First-principles data

| Formula | Space group | Case | Theory | Remark | Result |
|---|---|---|---|---|---|
| Si2N2O | Cmc21, No. 36 | point defect Ti_Si, most stable geometry for each charge state | DFT-HSE06 | the supercell may bias an open shell's anisotropy; not checked against measurements | E_f(strained) − E_f(unstrained) for q = -1 at E_F = E_VBM, hydrostatic ΔV/V_0 = -1.5% 172 meV; E_f(strained) − E_f(unstrained) for q = -1 at E_F = E_VBM, hydrostatic ΔV/V_0 = +1.5% -183 meV; formation energy at -2% (001) biaxial strain relative to the unstrained crystal, charge state -1, Fermi level at the valence band maximum 405 meV; formation energy at +2% (001) biaxial strain relative to the unstrained crystal, charge state -1, Fermi level at the valence band maximum -504 meV; ΔE_f (q = -1, E_F = E_VBM) at -1% strain under uniaxial stress along [100] 122 meV; ΔE_f (q = -1, E_F = E_VBM) at +1% strain under uniaxial stress along [100] -134 meV |
| α-quartz SiO2 | P3221 | As on Si's site, in its lowest form at each charge | DFT-HSE06 | not checked against measurements | E_f(strained) − E_f(unstrained) for q = -1 at E_F = E_VBM, hydrostatic ΔV/V_0 = -1.5% 68 meV; E_f(strained) − E_f(unstrained) for q = -1 at E_F = E_VBM, hydrostatic ΔV/V_0 = +1.5% -64 meV; formation energy at -2% (001) biaxial strain relative to the unstrained crystal, charge state -1, Fermi level at the valence band maximum 184 meV; formation energy at +2% (001) biaxial strain relative to the unstrained crystal, charge state -1, Fermi level at the valence band maximum -153 meV; formation energy at -1% strain under [100] uniaxial stress relative to the unstrained crystal, charge state -1, energetically most favourable orientation, Fermi level at the valence band maximum 11 meV; formation energy at +1% strain under [100] uniaxial stress relative to the unstrained crystal, charge state -1, energetically most favourable orientation, Fermi level at the valence band maximum -72 meV |
| 4H-SiC | - | point defect Ru_i, most stable geometry for each charge state | DFT-HSE06 | not checked against measurements | E_f(strained) − E_f(unstrained) for q = +1 at E_F = E_VBM, hydrostatic ΔV/V_0 = -1.5% 284 meV; E_f(strained) − E_f(unstrained) for q = +1 at E_F = E_VBM, hydrostatic ΔV/V_0 = +1.5% -273 meV; formation energy at -2% (001) biaxial strain relative to the unstrained crystal, charge state +1, Fermi level at the valence band maximum 900 meV; formation energy at +2% (001) biaxial strain relative to the unstrained crystal, charge state +1, Fermi level at the valence band maximum -670 meV; formation energy at -1% strain under [100] uniaxial stress relative to the unstrained crystal, charge state +1, energetically most favourable orientation, Fermi level at the valence band maximum 187 meV; formation energy at +1% strain under [100] uniaxial stress relative to the unstrained crystal, charge state +1, energetically most favourable orientation, Fermi level at the valence band maximum -140 meV |
| theta-Al2O3 | - | H_i-F_O, most stable geometry for each charge state | DFT-HSE06 | not checked against measurements | E_f(strained) − E_f(unstrained) for q = -2 at E_F = E_VBM, hydrostatic ΔV/V_0 = -1.5% 204 meV; formation energy at -2% (001) biaxial strain relative to the unstrained crystal, charge state -2, Fermi level at the valence band maximum 383 meV; ΔE_f (q = -2, E_F = E_VBM) at -1% strain under uniaxial stress along [100] 66 meV; ΔE_f (q = -2, E_F = E_VBM) at +1% strain under uniaxial stress along [100] -61 meV |